Computed values

Pd2 Rh5 Zn1 in I4/mmm was studied in PBEsol, where its volume per atom equals 14 Å³/atom.
MgCd3Te4 in Pmm2 was studied in DD-RSH-CAM, where its computed energy band gap equals 2.0 eV.
Ge1 Ni2 O4 in Fd-3m (pressurized to 7.5 GPa) was studied in mBEEF, where its largest local spin magnetic moment μ_spin equals 1.663 Bohr magnetons and its optical transition energy (median) equals 8.183 eV. As measured, Ge1 Ni2 O4 (cubic, Fd-3m) at ambient pressure has an ordered moment of 2.2 μB (for Ni, 4.2 K).
Cs1 I3 Pb1 in Cmcm (biaxial ε∥ = +1.6%, (001) plane) was studied in PBEsol, where its strong-absorption onset (α = 10 μm⁻¹) equals 2.602 eV, its R at 589 nm equals 21.99 %, its refractive index at a wavelength of 589 nm equals 2.766, its k (589 nm) equals 0.003, its refractive index at a wavelength of 193 nm equals 1.818 and its k (193 nm) equals 1.202. In the lab, unstrained Cs1 I3 Pb1 (phase not stated) shows a refractive index of 2.46 (at 435 nm).
Cd1 Se3 Sn3 Te3 Zn2 in P31m was studied in r2SCAN, where its volume per atom equals 30 Å³/atom.
Pb4MgSeTe4 in I4/mmm was studied in vdW-DF-cx (remark: doubtful: it includes the strain energy of another functional's geometry), where its formation energy equals -0.5 eV/atom.
Within SevenNet-0 (machine-learned potential), Al2 Ba1 O6 Zr1 in P4/mmm is found to have a formation energy of -2.9 eV/atom.
Within TASK, As1 Cl5 in C2/m (pressurized to 2 GPa) (remark: doubtful) is found to have a harmonic mean of the directional hole effective masses of 1.360 m0.